DFT results

transition-state theory on optB88-vdW//r2SCAN+rVV10 predicts that the reaction O-H* + MoCl5 → O-MoCl4* + HCl at a full inhibitor layer of phenylphosphonic acid (bound by PhPO3H2 + OH* → PC6H6O3* + H2O; 3.4 per nm²) on amorphous SiO<sub>2</sub> surface with an OH density of 4.1 nm⁻² (1.45 nm² surface unit cell, gas-phase pressure of 10 Pa) (remark: not checked against measurements; from a constrained structure, not a true saddle; one patch of a glass that a learned potential made; the final products' energy is unknown; the slab has a lower form; with estimated vibrations) has a log10(r<sub>net</sub> / s⁻¹) per site at 250 °C, competing reactions neglected of -35.8, a log10(r<sub>net</sub> / s⁻¹) per site at 400 °C, competing reactions neglected of -28.0 and a log10(r<sub>net</sub> / s⁻¹) per site at 550 °C, competing reactions neglected of -23.0.